Calculated properties

Calculations on a free-standing HfO2 slab (parent phase: polar orthorhombic Pca21, orientation: (011), cation layers: 8) (polar axis c, in-plane lattice relaxed, with areas as cut, with 1 × (OH⁻ added on the positive face and H⁺ added on the negative face) per 37 Å² cell) with LDA on r2SCAN+rVV10 geometries (remark: not checked against measurements) yield a surface formation energy (mean of both faces, relative to the crystal and free H2O at 0 K) of 1.2 J/m2, an E − E_ref (ref.: bulk monoclinic P21/c with isolated H2O at 0 K) of 406.9 meV per cation and a relative energy of the parent bulk polymorph, referenced to bulk monoclinic P21/c of 48.6 meV per cation.